Simulation summary

Calculations on CaMg$_3$Nb$_5$ (No. 8) with r2SCAN yield a mass density of 4.89 g cm⁻³ and a formation energy with respect to competing phases of 57 meV/atom.
Calculations on ZnPdV$_2$O$_6$ (No. 10) with r2SCAN+U (remark: the magnetic order is undecided) yield a magnetic moment of 0.00 Bohr magnetons per atom.
Calculations on ScCr2N2 (R-3m) with r2SCAN yield a cell volume per atom of 11.1 Å3/atom.
Calculations on PdGeAs$_2$ (No. 60) (nonmagnetic calculation) with r2SCAN+rVV10 yield a computed VBM–CBM gap of 0.00 eV.